DFT-HSE06 predicts that HgBeTe2 (space group Cm) has an electronic permittivity of 8.83, a refractive index of 2.97, a birefringence of 0.133, a reflectance below the gap of 0.246 and an electronic polarisability of 19.2 Å³ per formula unit.

r2SCAN and HSE06 predicts that VCr2S4 (space group Cm, monoclinic) has an electronic permittivity of 11.1, an ionic permittivity of 3.75, a refractive index of 3.33, a birefringence of 0.319, a reflectance below the gap of 0.290 and an electronic polarisability of 21.3 Å³ per formula unit.

In experiments on GaAgS2 (I-42d), the electronic permittivity is 5.7 (chalcopyrite), the refractive index is 2.4 (chalcopyrite, mid-infrared) and the size of the birefringence is 0.053 (single crystal, negative uniaxial). DFT-HSE06 predicts that chalcopyrite GaAgS2 (space group I-42d, tetragonal) has an electronic permittivity of 5.73, a refractive index of 2.39, a birefringence of 0.055, a reflectance below the gap of 0.169 and an electronic polarisability of 12.6 Å³ per formula unit.

DFT-r2SCAN predicts that K2MoO4 (space group C2/m) has an electronic permittivity of 2.60, an ionic permittivity of 4.60, a refractive index of 1.61, a birefringence of 0.010, a reflectance below the gap of 0.055 and an electronic polarisability of 10.5 Å³ per formula unit.

DFT-HSE06 gives AuYBaTe2S (space group Cmcm, orthorhombic) an electronic permittivity of 7.88, a refractive index of 2.81, a birefringence of 0.083, a reflectance below the gap of 0.225 and an electronic polarisability of 28.5 Å³ per formula unit.

DFT-HSE06 gives CaB3O4(OH)3 (space group P21/c) an electronic permittivity of 2.55, a refractive index of 1.60, a birefringence of 0.052, a reflectance below the gap of 0.053 and an electronic polarisability of 9.86 Å³ per formula unit.

r2SCAN+U and PBEsol+U predicts that CrPdSbO6 (space group P42nm, tetragonal) has an electronic permittivity of 8.42, an ionic permittivity of 5.43, a refractive index of 2.90, a birefringence of 0.230, a reflectance below the gap of 0.238 and an electronic polarisability of 16.4 Å³ per formula unit.

DFT-r2SCAN gives thio-LISICON Li4GeS4 an electronic permittivity of 4.05, an ionic permittivity of 7.41, a refractive index of 2.01, a birefringence of 0.123, a reflectance below the gap of 0.113 and an electronic polarisability of 20.2 Å³ per formula unit.